Calculated properties

transition-state theory on rev-vdW-DF2//r²SCAN+rVV10 predicts that the reaction C8H17S* + H2 → OctSH + H* at a full inhibitor layer of 1-octanethiol (bound by OctSH → C8H17S* + ½ H2; 5.6 per nm²) on bare TiN(100) surface (1.78 nm² cell, gas at 10 Pa) (remark: r2SCAN+rVV10 missed its lab check on layers' densities and losses; a higher saddle may lie on the way) has a log kb (base 10, backward reaction, s⁻¹) at 250 °C of 12.6 and a log10 of the reaction probability per surface collision at 250 °C of -16.1.